the gas-phase reaction TaCl4(NMe2) → TaCl3(NMe2) + Cl
functional: PBE0-D3(BJ)
Ta-Cl distance to the leaving ligand in the reactant: 2.329 Å
total Wiberg-Mayer bond order to the leaving ligand: 0.90
relaxed force constant of the bond that breaks: 178 N/m
Bader charge on the leaving ligand in the reactant: -0.59 e
electronic dissociation energy to unrelaxed fragments: 461 kJ/mol

gas-phase reaction TaCl4(acac) → TaCl3(acac) + Cl, acac: acetylacetonato
functional: PBE0-D3(BJ)
Ta-Cl distance to the leaving ligand in the reactant: 2.339 Å
total Wiberg-Mayer bond order to the leaving ligand: 0.88
relaxed force constant of the bond that breaks: 188 N/m
Bader charge on the leaving ligand in the reactant: -0.58 e
electronic dissociation energy to unrelaxed fragments: 441 kJ/mol

gas-phase reaction Ta(NEt)Cl3 → Ta(NEt)Cl2 + Cl
functional: PBE0-D3(BJ)
Ta-Cl distance to the leaving ligand in the reactant: 2.285 Å
total Wiberg-Mayer bond order to the leaving ligand: 0.96
relaxed force constant of the bond that breaks: 267 N/m
Bader charge on the leaving ligand in the reactant: -0.59 e
electronic dissociation energy to unrelaxed fragments: 507 kJ/mol